First-principles data

At the DFT-r2SCAN level, cubic CaSe₄Sn₃ (Pm3̄m, #221) (remark: doubtful) shows an energy of mixing from SnSe and CaSe in the Fm-3m structure of 10.01 meV/atom.

According to DFT-PBEsol, cubic Ca₃Se₄Sn (Pm3̄m, #221) (remark: doubtful: the cell and its end members may not have kept one structure) has an energy of mixing from SnSe and CaSe in the Fm-3m structure of 15.73 meV/atom.

According to DFT-PBEsol, tetragonal CaSe₂Sn (P4/mmm, #123) (remark: doubtful: the cell and its end members may not have kept one structure) has an energy of mixing from SnSe and CaSe in the Fm-3m structure of 17.91 meV/atom.